Calculated properties

HfTi3O8 in C2/m, +2% biaxial strain in the (100) plane, other dimensions held by GFN1-xTB (tight binding) (remark: doubtful) => electron band mass 1.40 m_e
Pb₂HfSnO₆ in I4mm by HSE06@PBE => calculated Eg (direct) 3.796 eV
ordered Cd₀.₅Zn₀.₅S in P-4m2 by SevenNet-0 (machine-learned potential) => atomic volume 23.1 Å^3/atom
In₂BAs₃ in P3m1, -0.5% uniaxial deformation along [0001] by PBEsol => average strain perpendicular to the loading direction 0.152 %